DFT results

Q: What does r²SCAN give for stannite Cu$_2$ZnGeSe$_4$(001) (I$\bar{4}$2m) (terminated by half a layer of Cu over 2 Se)?
A: The isotropic surface stress f (tensile positive) is 0.1 N/m.

Q: What does r2SCAN+rVV10 give for VPS$_4$(001) (C2/m) (terminated by 2 S over S, from the bulk band edges)?
A: The conduction band minimum below the vacuum level is 5.28 eV.

Task: estimate the r2SCAN with HSE06 band edges result for the point defect O$_{i}$ in BaAs$_2$O$_6$ (C2/c).
Answer: luminescence band width at 300 K for capture of an electron by the defect with charge -1 0.80 eV

Task: estimate the HSE result for CdZn$_4$Te$_4$Se(100) (Imm2) (terminated by CdZn$_4$Te$_4$Se over CdZn$_4$Te$_4$Se, from the bulk band edges).
Answer: conduction band minimum below the vacuum level 3.68 eV

Task: estimate the r²SCAN result for the (101) surface of NiPd2 (I4/mmm) (ending in half a plane of Ni over Pd).
Answer: isotropic surface stress f (tensile positive) 2.0 N/m

Task: estimate the r2SCAN+rVV10 with HSE06 band edges result for the point defect V$_{Sr}$ in SrLaAgSe$_2$S (Cmcm) (growth conditions most conducive to defect formation).
Answer: defect formation energy with E$_F$ halfway between the VBM and CBM 1.06 eV

Task: estimate the r2SCAN+rVV10 with HSE06 band edges result for the point defect La$_{Hg}$ in MgHgCd$_2$S$_4$ (I$\bar{4}$2m).
Answer: (+/0) charge transition level above the VBM 2.19 eV and (+/0) charge transition level below the CBM 0.03 eV

Q: What does r2SCAN with HSE06 band edges give for the point defect Sr$_{Na}$ in Na$_2$PtH$_6$ (Fm$\bar{3}$m) (Δμ from equilibrium with the host's decomposition products)?
A: The defect formation energy with E$_F$ halfway between the VBM and CBM is -1.10 eV.

Q: What does r2SCAN+rVV10 give for CsTmZnTe$_3$(001) (Cmcm) (terminated by half a layer of CsZnTe over Te)?
A: The outward displacement of the outermost Zn atoms relative to the slab centre is -0.40 angstrom, the outward displacement of the outermost Cs atoms relative to the slab centre is -0.42 angstrom and the outward displacement of the outermost Te atoms relative to the slab centre is 0.21 angstrom.

Task: estimate the r2SCAN with HSE06 band edges result for interstitial Y in YVO4 (Cmcm) (remark: further charges may be stable).
Answer: emission linewidth at 300 K for hole capture by the +2 charge state 0.75 eV

Q: What does HSE give for N$_{C}$-S$_{C}$ in cubic diamond (C)?
A: The binding energy E$_b$ ((N$_{C}$–S$_{C}$)$^{2+}$ from N$_{C}^{+}$ + S$_{C}^{+}$, > 0 is attractive) is 0.33 eV and the binding energy E$_b$ ((N$_{C}$–S$_{C}$)$^{+}$ from N$_{C}^{0}$ + S$_{C}^{+}$, > 0 is attractive) is 3.17 eV.

Task: estimate the r²SCAN result for the (10-1) surface of BaNdInO4 (P21/c) (ending in O over O and BaInO) (remark: 4f levels left out).
Answer: occupied surface-state energy referenced to the valence band top 0.19 eV, offset of the empty surface band minimum below the bulk CBM 0.55 eV and isotropic surface stress f (tensile positive) -0.7 N/m

Task: estimate the r²SCAN result for Ba$_2$YAg$_5$S$_6$(31$\bar{1}$) (C2/m) (terminated by S over Ag).
Answer: surface formation energy 0.44 J/m2

Task: estimate the r²SCAN result for Lu2Ru2O7 (Fd-3m).
Answer: average volume per atom 11.5 Å3/atom

Q: What does PBE0 give for the point defect B$_{Ge}$ in alpha-quartz GeO$_2$ (remark: the host may rearrange around B_Ge(+1))?
A: The (+/0) charge transition level above the VBM is 0.81 eV.

Q: What does r2SCAN with HSE06 band edges give for the point defect V$_{Sn}$ in ZnSn$_2$O$_5$ (Cmcm) (remark: further charges may be stable)?
A: The number of unpaired electrons in the -4 charge state is 0.00.

Task: estimate the r2SCAN with HSE06 band edges result for the point defect H$_{i}$ in zircon LuVO$_4$.
Answer: E$_{ZPL}$ (hole capture, initial charge 0) 3.53 eV, reorganisation energy λ for hole capture by a centre of charge 0 1.06 eV, average phonon energy for hole capture in charge state 0 81 meV, Huang–Rhys factor S (lower bound, hole capture, q = 0) 13.2, classical activation barrier to radiationless hole capture at a centre of charge 0 1.42 eV and PL band maximum ħω_max for radiative capture of a VBM hole in charge state 0 2.46 eV

Q: What does r2SCAN+rVV10 with HSE06 band edges give for 3R-MoSeS?
A: The p-type pinning level above the valence band edge is -1.41 eV and the n-type doping limit below the CBM is -0.73 eV.

Task: estimate the r²SCAN result for a random alloy of BeS0.108Se0.892 (F-43m).
Answer: average Be–S nearest-neighbor distance 2.14 angstrom and average Be–Se nearest-neighbor distance 2.23 angstrom

Q: What does PBE0 give for V$_{O}$-V$_{Si}$ in HfSiO$_4$ (I4$_1$/amd) (remark: v_O–v_Si(+2) can rearrange into a lower defect; the host may rearrange around v_O–v_Si(+2); the host may rearrange around v_O–v_Si(+1); v_O–v_Si can rearrange into a lower defect)?
A: The (2+/+) charge transition level above the VBM is 1.82 eV.

Q: What does r2SCAN with HSE06 band edges give for Nb vacancy in Ba2AlNbO6 (Fm-3m)?
A: The (0/-) charge transition level above the VBM is 1.69 eV, the (0/-) charge transition level below the CBM is 2.79 eV, the (-/4-) charge transition level above the VBM is 1.71 eV, the (-/4-) charge transition level below the CBM is 2.78 eV, the (4-/5-) charge transition level above the VBM is 1.95 eV and the (4-/5-) charge transition level below the CBM is 2.53 eV.

Q: What does r²SCAN give for the (010) surface of AgInS2 (Pna21) (ending in AgInS2 over AgInS2)?
A: The surface formation energy is 0.42 J/m2.

Task: estimate the HSE result for F on O's site next to La on Zr's site in ZrSiO4 (I41/amd).
Answer: spin magnetic moment in the +1 charge state 1 Bohr magnetons and spin magnetic moment in the 0 charge state 0 Bohr magnetons

Q: What does r2SCAN+rVV10 give for NaGaBr$_4$(100) (Pnma) (terminated by 2 Br over Na)?
A: The outward displacement of the outermost Br atoms relative to the slab centre is 0.10 angstrom.